{"formula": "adsorbed I atom on the Si-terminated CoSi2(111) surface precovered with 5.4 Co atoms/nm²", "case": "lateral cell area: 1.12 nm²", "xc": "rev-vdW-DF2", "remark": "this method missed its lab check on clean surfaces", "chemisorption or physisorption energy (negative if bound) [eV]": -3.15, "change in adsorption energy relative to the clean surface (positive = weaker binding) [eV]": -0.63}
{"formula": "CH3CH(CH3)NCHCHNC(CH2)CH3 on the Ni/Si-terminated NiSi(010) surface (b < a < c setting)", "xc": "rev-vdW-DF2", "remark": "this method missed its lab check", "chemisorption or physisorption energy (negative if bound) [eV]": -4.18, "E_f [CH4(g)/NH3(g)/H2(g) reference] [eV]": 5.44}